Simulation summary

At the HSE06 level, V_O containing one H in amorphous In_1Ga_3Zn_6O_x (mean of the values at the individual sites) (remark: a learned potential made the glass; not checked against measurements) shows an easiest single-hop barrier for conversion of metal-bound hydrogen to hydroxyl, charge state +1 of 1.26 eV and a lowest elementary-step migration energy of metal-bound H to another metal, charge +1 of 1.48 eV.
According to rev-vdW-DF2, SiHCl3 adsorbed on Mo(321) (remark: this method missed its lab check; some starts fell apart, so it may be short-lived) has an adsorption energy, with more negative values meaning stronger binding of -0.88 eV and a reaction energy to form it from the gases HCl, SiH<sub>4</sub> and H<sub>2</sub> of -3.30 eV.
According to ωB97M-V//ωB97X-D3(BJ), the gas-phase dissociation acnac⁺ (rearranged) → CH3C(O)CHC(CH3)N + CH3⁺ (parent molecule: the neutral radical of the 4-methylamino-3-penten-2-onato ligand) (remark: not checked against measurements) has a dissociation energy at 0 K of 6.80 eV.
At the PBE0-D3(BJ) level, the gas-phase reaction TeH(NCO) → TeH + NCO shows a d(Te-N) to the leaving ligand in the reactant of 2.007 angstrom, a total Mayer-Wiberg bond order to the leaving ligand of 0.80, a relaxed force constant of the breaking bond of 258 N/m, a Σq_Bader over the atoms of the leaving ligand, reactant state of -0.58 e and a D<sub>e</sub> (frozen fragment geometries) of 272 kJ/mol.
According to r2SCAN on HSE06 geometries, the Va<sub>O</sub>–Va<sub>O</sub> complex in zircon-type HfSiO<sub>4</sub> (charge -1, spin 1/2, about C1 symmetry, nucleus: Si with 3 O at 1.68 to 1.70 Å, 2.75 Å from the atom with the most spin) (remark: this charge is never the stable one; the isotropic part lacks core polarization) has a Si-29 contact hyperfine constant of -14.0 MHz and a ²⁹Si dipolar hyperfine coupling T (A∥ = a<sub>iso</sub> + 2T) of -6.86 MHz.
At the r2SCAN+rVV10 level, the reaction O-WF5* + ZnEt2 → O-WEtF4* + ZnEtF (ligand swap with a co-reactant; following O-H* + WF6 → O-WF5* + HF; the grafted W is bonded to one O of the surface) on hydroxylated α-cristobalite SiO<sub>2</sub>(101) with 4.9 single silanols per nm² (1.63 nm² surface cell) shows a ZPE correction to the activation barrier, relative to the adsorbed state of 0.00 eV, a zero-point vibrational energy (ZPVE) correction to the TS energy, relative to the separated reactants of 0.01 eV, a zero-point vibrational contribution to ΔE<sub>ads</sub> in the pre-reaction state of 0.01 eV and a change in zero-point energy from the separated reactants to the separated products of 0.01 eV.
At the r2SCAN level, Pt<sub>Hf</sub> in monoclinic ordered Hf<sub>0.5</sub>Zr<sub>0.5</sub>O<sub>2</sub> in Pc, monoclinic (alloy with ordered site occupancies, energetically preferred defect structure taken separately for each charge) (remark: not checked against measurements) shows a relaxation volume (charge state +1, electron reservoir at the VBM) of 2.4 Å³ and a charge-state +1 relaxation volume, Fermi level pinned to the conduction band edge of 4.5 Å³.
According to PBE0-D3(BJ)//ωB97X-D3(BJ), the gas-phase dissociation NiCp(OH) → NiCp + OH (remark: not checked against measurements) has a bond dissociation energy (BDE) at 0 K of 4.02 eV.
According to r2SCAN+rVV10, Gd-doped wurtzite GaN with Gd on 8.33% of cation sites ((0001) layer biaxially strained by -1%, one Ga<sub>44</sub>Gd<sub>4</sub>N<sub>48</sub> quasirandom cell, no configurational averaging) (remark: not checked against measurements) has a c-axis longitudinal acoustic velocity with piezoelectric stiffening of 7.46 km s⁻¹.
At the CCSD(T)//ωB97X-D3(BJ) level, the gas-phase dissociative electron attachment e⁻ + SiCl2I → SiCl2⁻ + I (remark: not checked against measurements) shows an E<sub>th</sub> (thermochemical, 0 K) of 0.14 eV.
At the rev-vdW-DF2 level, the decomposition of adsorbed HBr to Br and H adatoms on the Si-terminated (10-11) face of hexagonal-phase MoSi<sub>2</sub> (remark: this method missed its lab check) shows a forward activation barrier from the adsorbed reactant of 0.06 eV and a transition-state energy relative to the gas-phase reactant of -0.23 eV.
According to r2SCAN+rVV10 + harmonic transition-state theory on rescaled r2SCAN geometries and vibrations, Cl migration by the interstitial mechanism in CoAl in Pm-3m (under 1 bar of Cl2, as if the solution stayed dilute and no compound formed) (remark: not checked against measurements; run without spin, though r2SCAN would give the crystal moments; the small cell strains the interstitial, raising its energy; the small cell strains the saddle, raising its energy) has a base-10 logarithm of the permeability in atoms per meter per second at 100 °C of -89.4, a base-10 logarithm of the permeability in atoms per meter per second at 400 °C of -41.7 and a base-10 logarithm of the permeability in atoms per meter per second at 800 °C of -19.5.
At the r2SCAN+rVV10 level, MgO(100), initially unterminated, after 0.7 O/nm² were exchanged for 2 Br each (1.41 nm² surface cell) shows a back-bond scission count per cell of 0.0.
According to rev-vdW-DF2, the CH<sub>3</sub>C(O)O* + O* → CH<sub>2</sub>C(O)O* + OH* step on the (10-15) surface of Ru (remark: not checked against measurements) has a surface reaction energy ΔE, each adsorbate in its own cell of 0.55 eV.
At the HSE06 level, cubic Mg<sub>4</sub>Rh<sub>7</sub>P<sub>6</sub> in Im-3m, cubic (r2SCAN-optimized geometry) shows a G/A (ballistic) across (001) of 0.220 ×10¹⁵ S/m², a G/A (ballistic) across (110) of 0.240 ×10¹⁵ S/m² and a G/A (ballistic) across (111) of 0.253 ×10¹⁵ S/m².
According to r2SCAN, an O atom (bonded to 3 In and 1 Zn; 3.79 Å from the defect) at an O vacancy (charge 0; the missing O was bonded to 3 In and 1 Zn; nearest metals In at 1.2 Å, Zn at 2.1 Å, In at 2.3 Å, In at 3.1 Å and In at 3.2 Å) in amorphous In-Zn oxide (In:Zn = 1:2) (remark: such values missed their lab check; a learned potential made the glass; the structure isn't a minimum in HSE06) has a NQCC C_Q for ¹⁷O of 4.95 MHz and an EFG tensor asymmetry of 0.12.
At the LC-ωPBE-D3(BJ)/SMD//B3LYP-D4 level, aqueous Si–O hydrolysis (cluster: Si(OH)<sub>3</sub>-OSiF<sub>3</sub>, model for: SiO<sub>2</sub>, reagent: H2O, assisting species: H<sub>3</sub>PO<sub>4</sub>) (associative attack at 1 molar etchant, with 3 more water molecules included explicitly) (remark: this method missed its lab check) shows a Gibbs free energy of activation ΔG‡ at 25 °C for the greatest climb from the reactants or any previously reached minimum of 80.5 kJ/mol and a base-10 logarithm of the per-bond Eyring rate in s⁻¹ at 25 °C and an etchant concentration of 1 mol L⁻¹ of -1.3.
At the CCSD(T) with measured sublimation enthalpies level, the reaction IrF6(g) + 3 chd(g) → Ir(s) + 3 C6H6(g) + 6 HF(g) (chd: 1,3-cyclohexadiene) shows a ΔH<sub>rxn</sub>(298 K) of -8.56 eV.
At the RPBE//rev-vdW-DF2 level, the reaction HBr* + O* → OH* + Br* on Mo/N-terminated β-Mo2N(001) (remark: no saddle, as the path falls straight to the products) shows an E<sub>max</sub>(proposed path) − ΣE(separately adsorbed reactants) of 0.05 eV.
At the PBEsol ΔSCF on r2SCAN+rVV10 geometries level, an Al atom (bonded to 3 C, and to O of the surface) of intact adsorbed AlEt3 on hydroxylated (0001) surface of α-Al<sub>2</sub>O<sub>3</sub> with a bridging OH density of 15.3 nm⁻² (surface concentration Γ = 0.73 nm⁻²) (remark: not checked against measurements) shows an Al 2p3/2 CLS (reference: Al coordinated to 3 C in a free Et3Al molecule) of -2.31 eV.
At the r2SCAN level, tetragonal (P42/nmc) HfO2 with Ni on 9.38% of the cation sites and compensating vacancies on 4.69% of the O sites (stress-free, one quasi-random Hf29Ni3O61 cell) (remark: not checked against measurements; the tetragonal cell is distorted, and is tetragonal only on average) shows a computed energy gap (counting any defect levels) of 2.4 eV.
At the r2SCAN level, an O atom (bonded to 2 Ga and 1 Zn; 2.77 Å from the defect) at an O vacancy (charge 0; the missing O was bonded to 1 In, 2 Ga and 1 Zn; nearest metals Ga at 1.6 Å, In at 1.6 Å, Zn at 1.9 Å, Ga at 3.2 Å and Ga at 3.2 Å) in amorphous indium gallium zinc oxide with an atomic ratio of In:Ga:Zn = 1:2:1 (remark: not checked against measurements; a learned potential made the glass; includes a lasting rearrangement of the glass; with the core hole its sign may differ) shows an O 1s binding energy shift without final-state effects, relative to the O average in the defect-free film of 0.16 eV and an initial-state O 1s core-level shift (CLS) from the same atom's binding energy in the pristine structure of 0.07 eV.
According to optB88-vdW//rev-vdW-DF2, TiH(N(CH3)2)2Cl adsorbed on Al-terminated Al3Ti(110) (remark: the same calculation in rev-vdW-DF2 missed its lab check) has a formation energy referenced to solid Ti and gas-phase CH<sub>4</sub>, NH<sub>3</sub>, HCl and H<sub>2</sub> of -1.28 eV.
According to r2SCAN+rVV10, the reaction O-H* + MoO2Cl2 → O-MoO2Cl* + HCl on a-TiO<sub>2</sub> with an OH site density of 4.1 sites/nm² (1.46 nm² supercell) (remark: this method missed its lab check on barriers; a higher saddle may lie on the way; one patch of a glass that a learned potential made) has a ΔE‡ (from the adsorbed state) of 0.52 eV and an energy of the transition state with respect to the separated reactants of -0.87 eV.
At the PBEsol (partly with r2SCAN force constants) + T-matrix and Boltzmann transport level, Na on Ga's site in zinc-blende GaP in F-43m (charge -2, no free-carrier scattering, 1e20 defects/cm³, 300 K, relaxation-time approximation) (remark: the same calculation in r2SCAN missed its lab check on dopants that give free carriers; the defect's scattering is probably a little low) shows a cut-off frequency below which phonon modes account for 50% of the lattice heat conduction of 1.4 THz and a phonon mean free path Λ corresponding to a normalized cumulative thermal conductivity of 50% of 200 nm.
According to PBEsol, the band of the Si-H stretch of SiH bonded to three Si (5 modes per cell) at the reacting site before the step Si-H* + SiMe3(NMe2) → Si-SiMe3* + HNMe2 on H–Si(111) (one Si–H bond per surface Si) (cell area 1.2 nm²) has a bond length averaged over the stretching bonds of 1.509 angstrom.
At the a collision-limit estimate on r2SCAN-D4//PBE0-D3(BJ) level, the gas-phase reaction WOCl4(NH3) → WOCl4 + NH3 (remark: not checked against measurements) shows a common logarithm of an upper bound on the high-pressure-limit rate constant in s⁻¹ at 200 °C of 6.8, a common logarithm of an upper bound on the high-pressure-limit rate constant in s⁻¹ at 300 °C of 8.5 and a common logarithm of an upper bound on the high-pressure-limit rate constant in s⁻¹ at 400 °C of 9.6.
According to PBE0-D3(BJ)//ωB97X-D3(BJ), the loss of F⁻ from AsOF on gas-phase electron attachment to leave neutral AsO (remark: not checked against measurements) has an E<sub>th</sub> (thermochemical, 0 K) of 1.51 eV.
According to scalar-relativistic ωB97M-V, a single gas-phase pair of neutral H and Rb atoms (lowest-energy state found, with respect to the isolated atoms) (remark: not checked against measurements) has a pair potential V(r) at r = 1.2 Å of 5.632 eV, a pair potential V(r) at r = 1.3 Å of 3.662 eV, a pair potential V(r) at r = 1.4 Å of 2.167 eV, a pair potential V(r) at r = 1.5 Å of 1.023 eV, a pair potential V(r) at r = 1.6 Å of 0.149 eV and a pair potential V(r) at r = 1.8 Å of -1.004 eV.
At the RPBE-D3//r2SCAN+rVV10 level, ZnEt2 adsorbed on a free monolayer of MoS2 (adsorbed as the whole molecule, 0.72 per square nanometre) (remark: not checked against measurements) shows an E<sub>ad</sub> (negative values indicate attraction to the surface) of -0.61 eV.
At the LAK on r2SCAN geometries level, R3m InGaZnO<sub>4</sub> with 25% of the Zn atoms replaced by Mg (3.1×10²¹ cm⁻³) (gallium and zinc occupying different crystal layers, neutral dopant superlattice, r2SCAN cell parameters of the undoped host, SOC excluded) (remark: not checked against measurements) shows a number of free carriers per dopant atom in the host bands of 0.00.
At the ωB97X-D3(BJ) level, the vapor-phase conversion of HfI<sub>4</sub> and AlH<sub>3</sub> into HfHI<sub>3</sub> and AlH<sub>2</sub>I by exchange of ligands shows a length of the new hafnium–hydrogen bond in the first reaction product of 1.82 angstrom, a Mayer bond order (MBO) of the newly formed Hf–H bond in the first product of 0.99, a net atomic charge of Hf in the first product by Hirshfeld partitioning of 0.46 e, a d(Al–I) of the new bond in the second product of 2.45 angstrom, a second-product Mayer bond order for the newly created Al–I bond of 1.20 and a Hirshfeld (stockholder) charge on the second product's Al atom of 0.46 e.